We ran PET-OMat-S (machine-learned potential) on tetragonal Fe₂CoPd₃ [P4/mmm, #123] and found that its compression modulus is 143 GPa. We ran WC on Ni substituting for Fe in ε-FeSi [P213] (1 in 16) (remark: doubtful: it includes the strain energy of another functional's geometry) and found that its substitution energy E_sub is 0.08 eV.